DFT results

Compound & Symmetry & Case & Functional & Remark & Result \\
\hline
La3Pd & Cmcm & (110) surface, 11.0 Å film & optB86b-vdW & - & DOS within ~0.4 eV of E$_{F}$ 1.423 states/eV per atom \\
Cd1 Hg2 Pb1 S6 Zn2 & P1, no. 1 & - & r2SCAN & - & mean Pb–neighbor distance (4 nearest neighbors) 2.906 Å \\
Pt2 Sn1 & I4/mmm, no. 139 & - & r2SCAN+SOC & - & DOS within ~0.2 eV of E$_{F}$ 0.341 states/eV per atom; mean Fermi speed 10.22 10⁵ m/s \\
dolomite-type CaB$_{2}$SnO$_{6}$ & - & neutral boron vacancy defect, 40-site supercell & r2SCAN0 & doubtful & calculated largest energy gap near the Fermi level 3.969 eV \\
Be2 Mg1 Se3 & Cc, no. 9 & (010) surface, 5.8 Å thick film & HSEsol & - & calculated bandgap energy 3.26 eV \\
S7 Ta2 Te1 W2 & P1, no. 1 & neutral tantalum vacancy defect (4-fold site), 24-site supercell & r2SCAN+D3(BJ) & - & avg. 1NN radial relaxation around the defect (+ outward, − inward) -0.117 Å; largest atomic shift in the host crystal 0.240 Å \\
Fe6 P4 Zr1 & P$\bar{6}$m2, no. 187 & neutral iron vacancy defect (12-fold site), 33-site supercell & r2SCAN & - & avg. 1NN radial relaxation around the defect (+ outward, − inward) -0.022 Å; largest atomic shift in the host crystal 0.064 Å \\
C1 Ge4 Sn1 & I$\bar{4}$m2, no. 119 & (100) surface, 3.8 Å film with H-terminated surfaces & LDA & - & electron affinity χ 3.94 eV \\
Te6 V1 Zr2 & - & neutral tellurium vacancy defect (next to 1 V and 2 Zr) in a sheet, 27-site supercell & r2SCAN & - & WF 5.21 eV \\
Cu1 Rh3 & P$\bar{6}$m2, no. 187 & - & HSE06 & - & DOS within ~0.4 eV of E$_{F}$ 1.042 states/eV per atom \\
Al8 Hf3 Ti1 & R3m, no. 160 & zirconium-on-hafnium substitution (next to 12 Al, 1 Hf and 3 Ti), 1 of 12 replaced & PET-OMat-S (machine-learned potential) & - & substitution energy E$_{sub}$ -0.30 eV \\
As1 Ba1 Li2 P1 & Fmm2, no. 42 & - & LDA & doubtful: the gap is so narrow that the bands may be crossed or inverted & calculated bandgap energy 0.08 eV \\
As4 Ge1 Rh10 & C2/m, no. 12 & silver-on-rhodium substitution (site 4 of 5), 1 of 30 replaced & HSE06 & - & substitution energy E$_{sub}$ 1.06 eV \\
Nb4 Si1 Zn1 & P4/mcc, no. 124 & aluminum-on-silicon substitution, 1 of 4 replaced & r2SCAN & - & DOS within ~0.4 eV of E$_{F}$ 0.673 states/eV per atom \\
La2PdGa & P4/mmm & - & PBEsol & - & formation energy from the elements -0.62 eV atom⁻¹ \\
Ga1 N1 Zr2 & R3m, no. 160 & (11$\bar{2}$0) surface, 9.7 Å thick film & HISS & doubtful: it includes the strain energy of another functional's geometry & surface formation energy 1.94 J m-2 \\